DFT results

Q: What does MS-PBEl give for the point defect Mo_Hf in HfNb₂P (Cmcm) (1 in 6) (remark: doubtful: it includes the strain energy of another functional's geometry)?
A: The substitution energy is 1.45 eV.

Q: What does HISS give for a (11-20)-oriented RbLi₂YCl₆ surface (R-3) (6.5 Å film) (remark: doubtful: it includes the strain energy of another functional's geometry)?
A: The surface energy is 0.21 J/m2.

Task: estimate the HSE06 result for SrPt₂CuSi₂ (P-3m1).
Answer: density of states within about 0.4 eV of the Fermi level 0.263 states/eV per atom

Task: estimate the optB86b-vdW result for a (010)-oriented MgHg₂SSe₂ surface (Cmc2₁) (10.9 Å film).
Answer: electron affinity 4.78 eV

Task: estimate the r2SCAN result for the (010) surface of Sc2S2Te (Immm) (10.1 Å film).
Answer: ionization energy 5.74 eV

Q: What does PBEsol give for the neutral point defect Vac_Sr (site 1 of 2) in Sr₃ScTi₂O₉ (P-3m1) (30-atom cell)?
A: The density of states within about 0.4 eV of the Fermi level is 0.607 states/eV per atom.

Task: estimate the LDA result for the neutral point defect Vac_Al in Al₂BAs₃ (I-4m2) (30-atom cell) (remark: doubtful: the moment doesn't fit the electron count, so bands are partly filled on this k-mesh).
Answer: net spin moment of the cell 0.554 μB and largest spin moment on one atom 0.056 μB

Q: What does r2SCAN give for the point defect Ni_Zn (site 1 of 4) in CdZn₇O₈ (Amm2) (1 in 14)?
A: The net spin moment of the cell is 2 μB and the largest spin moment on one atom is 1.631 μB.

Q: What does HSE06 give for the (010) surface of Ta5Pt (Cmmm) (13.5 Å film)?
A: The work function is 4.67 eV.

Q: What does revTPSS give for the point defect S_Te in PbCdSeTe (R3m) (1 in 7)?
A: The calculated widest gap near the Fermi level is 1.424 eV and the calculated gap between filled and empty levels is 1.424 eV.

Q: What does DD-RSH-CAM give for the neutral point defect Vac_Zn (site 3 of 3) in Mg₂CdZn₃O₆ (Pm) (24-atom cell)?
A: The calculated gap between filled and empty levels is 1.753 eV, the net spin moment of the cell is 2 μB and the largest spin moment on one atom is 0.818 μB.

Task: estimate the PBEsol result for a (10-10)-oriented Sc₂ZrAl₆ surface (P6/mmm) (6.6 Å film).
Answer: work function 4.26 eV

Task: estimate the r2SCAN result for Nb₂WMo₆ (C2/m).
Answer: volume 16.1 Å³/atom

Q: What does r2SCAN give for Mg2Cr2O7 (C2/m)?
A: The largest spin moment on one atom is 0.907 μB.

Task: estimate the r2SCAN result for a (010)-oriented Sc₃FeC₄ surface (Immm) (6.5 Å film).
Answer: mean distance to the nearest neighbour 1.802 Å, distance between the film's outermost nuclei 5.492 Å and shortest distance between two atoms 1.336 Å

Task: estimate the r²SCAN+rVV10 result for a (10-11)-oriented SrMn₂F₆ surface (P-31m) (7.0 Å film).
Answer: net magnetic moment 1.11 μB/atom

Q: What does r2SCAN give for a (11-20)-oriented Fe₂Co surface (P-3m1) (7.9 Å film)?
A: The work function is 4.91 eV.

Q: What does PBEsol give for Ta₁₀MoWCo₈ (I4/mmm)?
A: The volume is 14.3 Å³/atom.

Task: estimate the PBEsol result for the neutral point defect Al_Cu in RuCuAl₄ (P4/mmm) (under +0.75% of biaxial strain in the (001) plane, 24-atom cell).
Answer: density of states within about 0.4 eV of the Fermi level 0.474 states/eV per atom

Task: estimate the r2SCAN result for Ta2Mn (I4/mmm).
Answer: density of states within about 0.2 eV of the Fermi level 0.344 states/eV per atom and mean Fermi velocity 6.523 10⁵ m/s

Q: What does PBEsol give for a (11-20)-oriented HfTi₂C₂N surface (P3m1) (4.7 Å film)?
A: The calculated band gap is 0.00 eV.

Task: estimate the TASK result for the (101) surface of TaV4Mo5 (P4/mmm) (9.0 Å film).
Answer: density of states within about 0.2 eV of the Fermi level 0.808 states/eV per atom

Q: What does PBEsol give for the neutral point defect Vac_K (site 1 of 2) in α-K₂ZnBr₄ (28-atom cell, from the pure elements)?
A: The formation energy is 4.61 eV.

Q: What does PBEsol give for Cu substituting for Zn in Mg2ZnS2Se (Cmc21) (1 in 8)?
A: The calculated widest gap near the Fermi level is 2.207 eV and the calculated gap between filled and empty levels is 0.000 eV.

Task: estimate the HSEsol result for a (110)-oriented Pb₃ZnSTe₃ surface (Amm2) (10.3 Å film).
Answer: electron affinity 3.54 eV

Q: What does HSE06 give for a (0001)-oriented Nb₃C₂ surface (R-3c) (10.0 Å film) (remark: doubtful: it includes the strain energy of another functional's geometry)?
A: The surface energy is 3.52 J/m2.

Q: What does r²SCAN+rVV10 give for the neutral point defect Si_Cu (site 1 of 3) in Sr₂NiCu₃Si₂ (P3m1) (32-atom cell, from the pure elements) (remark: doubtful: it includes the strain energy of another functional's geometry)?
A: The formation energy is 0.27 eV.

Task: estimate the r2SCAN result for a (110) film of ZrPd2In (about 7 Å thick, with Pb for the outermost In) (remark: doubtful).
Answer: density of states within about 0.2 eV of the Fermi level 0.567 states/eV per atom

Q: What does r2SCAN give for HT-TiPtGe (Pnma)?
A: The density of states within about 0.4 eV of the Fermi level is 0.400 states/eV per atom.

Task: estimate the r2SCAN result for a (110)-oriented LaPt₃Al₂ surface (Cmcm) (19.0 Å film).
Answer: mean distance to the nearest neighbour 2.549 Å, distance between the film's outermost nuclei 18.75 Å and shortest distance between two atoms 2.429 Å

Task: estimate the HSE03 result for a (110)-oriented rock salt SnSe surface (8.4 Å film).
Answer: calculated smallest direct gap 1.007 eV
In experiments on bulk SnSe (orthorhombic, Pnma), the smallest direct gap is 1.2 eV (300 K).

Task: estimate the HSE12s result for a (100)-oriented CaCu₂GeSe₄ surface (I-42m) (6.1 Å film).
Answer: ionization energy 5.63 eV